| Crystal | Symmetry | Theory | Result | measured |
|---|---|---|---|---|
| InSe | R-3m | HSE | calculated E_g 1.4 eV | InSe (phase not stated): band gap = 1.32 eV (0 K) |
| YInS2 | #166 | HSE | calculated direct gap E_g^dir 2.62 eV | - |
| NiIrP | #129 | r²SCAN | average volume per atom 13 Å^3/atom | - |
| Ba2Sr2ZrW3O6N6 | Cc | r2SCAN+rVV10 | bulk elastic modulus 139 GPa | - |
| Ta8NiPd | #123 | r²SCAN | net magnetization 0.0 μB/atom | - |
| KLiAl2Si2 | P4/nmm | r²SCAN | net magnetization 0.0 μB/atom | - |
| Mg24HgZn7O32 | #123 | the study of doping limits (r2SCAN, against HSE06's band edges) | p-type pinning level E_pin − E_VBM -1.37 eV; n-type doping limit below the CBM 2.43 eV | - |
| Na4Li3Ag2Mg3Te8 | #156 | r²SCAN | mass density 4.22 g cm⁻³; energy above the convex hull of competing phases 27 meV atom⁻¹; cohesive energy (E_coh) 2.84 eV/atom; density of states at the Fermi level 0.30 per eV per atom | - |
| LiBS2 | #122 | r²SCAN | average electron effective mass 0.42 m₀ | - |
| FeZr4Ru3Te4 | #215 | HSE | calculated direct gap E_g^dir 2.08 eV; bandgap calculated with spin–orbit coupling (SOC) 1.68 eV | - |
| CuVMo2N4 | P-6m2 | r²SCAN | G-modulus 133 GPa; elastic modulus (E) 347 GPa | - |
| In14Ga13Sn2P27 | #6 | r2SCANh | average volume per atom 23 Å^3/atom | - |